First-principles data

Crystal; Symmetry; Case; Method; Remark; Result
trigonal Se6SnTaTi; P3m1; -; DFT (r2SCAN); -; density of states within about 0.2 eV of the Fermi energy 0.329 states/eV per atom
orthorhombic Ca2Cu2Mg; Immm; -; DFT (r2SCAN); -; "density of states within about 0.2 eV of the Fermi energy 0.567 states/eV per atom; G_H 18.85 GPa; E_VRH 49.21 GPa; VRH Poisson's ratio 0.305; polycrystalline longitudinal sound velocity 4.477 km/s; aggregate shear-wave velocity V_S 2.370 km/s"
rhombohedral Co2Fe2Mn3; R3m; +1% biaxial strain in (0001), no Poisson relaxation; DFT (r2SCAN); -; "density of states within about 0.2 eV of the Fermi energy 1.457 states/eV per atom; energy relative to the unstrained structure 4.810 meV atom⁻¹; avg. in-plane stress (+ = tension) 7.340 GPa"
orthorhombic B2Ni2Y; Fddd; under uniaxial strain of +2% in the [001] direction; optB88-vdW; -; density of states within about 0.2 eV of the Fermi energy 0.613 states/eV per atom
orthorhombic FeMnPtTi; Pmmm; under uniaxial strain of -1.2% in the [001] direction; DFT (r2SCAN); doubtful; "density of states within about 0.2 eV of the Fermi energy 0.577 states/eV per atom; ⟨v_F⟩ 3.084 10⁵ m/s; spin polarisation near the Fermi level -78.28 %; largest local spin magnetic moment μ_spin 3.602 μ_B; energy relative to the unstrained structure 0.521 meV atom⁻¹; uniaxial tensile stress (negative in compression) -0.476 GPa"
trigonal Au2In2Sb; P3m1; at 3 GPa; DFT-PBEsol; -; density of states within about 0.2 eV of the Fermi energy 0.389 states/eV per atom
orthorhombic Bi2La; Cmcm; -; DFT (r2SCAN); -; density of states within about 0.2 eV of the Fermi energy 0.478 states/eV per atom
tetragonal Ag2Ge2Sm; I4/mmm; +2% isotropic strain within the (001) plane; DFT-PBEsol; -; "density of states within about 0.2 eV of the Fermi energy 2.381 states/eV per atom; spin polarisation near the Fermi level 87.93 %; largest local spin magnetic moment μ_spin 5.437 μ_B; energy relative to the unstrained structure 4.915 meV atom⁻¹; avg. in-plane stress (+ = tension) 2.081 GPa"
MgCdTe2; P4/mmm; -; hybrid DFT (HSE06); -; "density of states within about 0.2 eV of the Fermi energy 0.227 states/eV per atom; ⟨v_F⟩ 3.613 10⁵ m/s; G_H 27.56 GPa; E_VRH 70.30 GPa; elastic stiffness c11 87.16 GPa; elastic stiffness c12 35.46 GPa"
theta-Al2Cu; I4/mcm; -1.5% uniaxial strain along [100]; DFT (r2SCAN); -; "density of states within about 0.2 eV of the Fermi energy 0.318 states/eV per atom; energy relative to the unstrained structure 1.381 meV atom⁻¹; uniaxial tensile stress (negative in compression) -2.279 GPa"
tetragonal CuOY3; P4/mbm; -; r²SCAN+SOC; -; density of states within about 0.2 eV of the Fermi energy 0.714 states/eV per atom
orthorhombic FeV5; Cmmm; -; WC; -; density of states within about 0.2 eV of the Fermi energy 1.020 states/eV per atom
MoIr2Co; Amm2; -; vdW-DF2; -; "density of states within about 0.2 eV of the Fermi energy 0.756 states/eV per atom; spin polarisation near the Fermi level 5.24 %; largest local spin magnetic moment μ_spin 0.734 μ_B"
rhombohedral PdRuSi4; R-3m; -; DFT-PBEsol; -; density of states within about 0.2 eV of the Fermi energy 0.353 states/eV per atom
rhombohedral MoS2Se2Ta; R3m; -; vdW-DF-cx; -; density of states within about 0.2 eV of the Fermi energy 0.440 states/eV per atom
orthorhombic BaGe6Pt2Sr; Amm2; -; HSEsol; doubtful; density of states within about 0.2 eV of the Fermi energy 0.285 states/eV per atom